monoclinic hafnium dioxide (P21/c), Cu in an interstitial position adjacent to La incorporated on the Hf sublattice (Cu_i–La_Hf), charge -1, spin 1/2, about C1 symmetry, nucleus: O with 4 Hf at 2.08 to 2.32 Å and 1 Cu at 2.23 Å, 2.23 Å from the atom with the most spin
functional: HSE06
remark: this charge is never the stable one
p-projected spin magnetization within the atom's PAW sphere: 0.052 electrons

α-aluminium oxide (R-3c), N incorporated on the O sublattice adjacent to Mg incorporated on the Al sublattice (NO–MgAl), charge -1, spin 1/2, about C1 symmetry, nucleus: O with 4 Al at 1.85 to 1.97 Å, 2.66 Å from the atom with the most spin
functional: HSE06
p-projected spin magnetization within the atom's PAW sphere: 0.021 electrons